## tetragonal SiS2 [I-42d], Cr substituting for Si, 1 in 8
rSCAN results
computed largest spacing between adjacent energy levels near the Fermi level: 1.352 eV
computed HOMO-LUMO gap: 0.044 eV

## tetragonal Ba3SiO5 [#140]
DSH results
computed largest spacing between adjacent energy levels near the Fermi level: 6.555 eV
computed HOMO-LUMO gap: 6.555 eV

## tetragonal ordered Rb0.5Na0.5MgP [#99]
DD-RSH-CAM results
computed largest spacing between adjacent energy levels near the Fermi level: 2.205 eV
computed HOMO-LUMO gap: 2.205 eV

## rhombohedral ordered Sn0.4Ge0.6Se0.4Te0.6 [#160], V_Ge (q = 0) (site 3 of 3), simulation box of 40 atoms
DFT-HSE06 results
computed largest spacing between adjacent energy levels near the Fermi level: 0.455 eV
computed HOMO-LUMO gap: 0.000 eV

## rhombohedral CdB2GeO6 [#148], Si_B, on 1 of 8 sublattice sites
DFT-HSE06 results
computed largest spacing between adjacent energy levels near the Fermi level: 4.338 eV
computed HOMO-LUMO gap: 0.000 eV

## triclinic ordered Cd2Sn2.5Ge0.5O8 [#2], V_Cd (q = 0) (site 2 of 2), simulation box of 26 atoms
RS-DDH results
computed largest spacing between adjacent energy levels near the Fermi level: 2.436 eV
computed HOMO-LUMO gap: 2.436 eV
total spin magnetic moment of the cell: 2 μB
largest single-site spin moment (m_max): 0.854 μB

## CuF3, Br substituting for F in a sheet, 1 in 24
HISS results
computed largest spacing between adjacent energy levels near the Fermi level: 2.595 eV
computed HOMO-LUMO gap: 2.595 eV
total spin magnetic moment of the cell: 16 μB
largest single-site spin moment (m_max): 1.336 μB

## zinc-blende InP [F-43m], Bi substituting for In, 1 in 16
DFT-HSE06 results
computed largest spacing between adjacent energy levels near the Fermi level: 0.884 eV
computed HOMO-LUMO gap: 0.884 eV
measured: undoped InP (F-43m): band gap = 1.35 eV (300 K)

## stibioclaudetite (SbAsO3) [P21/c], Pb substituting for Sb, 1 in 8
M08-HX results
remark: doubtful
computed largest spacing between adjacent energy levels near the Fermi level: 3.622 eV

## Sc3In2AlN6 [Pmm2]
DFT-PBEsol results
computed largest spacing between adjacent energy levels near the Fermi level: 1.238 eV
computed HOMO-LUMO gap: 1.238 eV

## monoclinic Cd2ZnSSe2 [#6], V_Zn (q = 0) (next to 2 S and 2 Se), simulation box of 48 atoms
DFT-r2SCAN results
computed largest spacing between adjacent energy levels near the Fermi level: 1.361 eV
computed HOMO-LUMO gap: 0.000 eV

## chalcopyrite CdSnAs2, Zr_Sn, 12.5% Zr-doped
TM results
computed largest spacing between adjacent energy levels near the Fermi level: 0.305 eV
computed HOMO-LUMO gap: 0.305 eV
measured: undoped CdSnAs2 (chalcopyrite, I-42d): band gap = 0.26 eV (0 K)

## delafossite AgInO2 [R-3m], Li substituting for Ag, 1 in 7
r2SCANh results
computed largest spacing between adjacent energy levels near the Fermi level: 1.708 eV
computed HOMO-LUMO gap: 1.708 eV
measured: undoped AgInO2 (R-3m): band gap = 2.0 eV

## InGaAlSb3 [P2], Ge substituting for Ga, 1 in 4
DFT-HSE06 results
computed largest spacing between adjacent energy levels near the Fermi level: 0.285 eV
computed HOMO-LUMO gap: 0.000 eV

## trigonal Ga3BN3P [#156]
DFT-HSE06 results
computed largest spacing between adjacent energy levels near the Fermi level: 1.373 eV
computed HOMO-LUMO gap: 1.373 eV

## tetragonal ordered In0.125Ga0.25Al0.625N [#115]
DFT-r2SCAN results
computed largest spacing between adjacent energy levels near the Fermi level: 2.961 eV
computed HOMO-LUMO gap: 2.961 eV